Computed values

Ga1 Mn4 Pt15 (P4/mmm) | DFT (r2SCAN) | formation energy: -0.50 eV/atom
Ca2NiIr3Sn4 (P-4m2) | DFT (r2SCAN) | formation energy: -0.45 eV/atom
Au2 Cu9 Ge1 (P4/mmm) | DFT (r2SCAN) | formation energy: -0.01 eV/atom
Ga3 La3 Zn8 (C2/m) | DFT (r2SCAN) | formation energy: -0.45 eV/atom
Al1 Fe3 Na4 O8 (P1) | r²SCAN+U | formation energy: -2.06 eV/atom
Ba2IrPtAl4 (Amm2) | DFT (r2SCAN) | formation energy: -0.77 eV/atom
Li2 O5 Os1 (Cc) | DFT (r2SCAN) | formation energy: -1.47 eV/atom
AlVO4-type aluminium orthophosphate | DFT (r2SCAN) | formation energy: -2.82 eV/atom; vs measured: AlPO4 (hexagonal, P3121): formation enthalpy -1734 kJ/mol (298.15 K)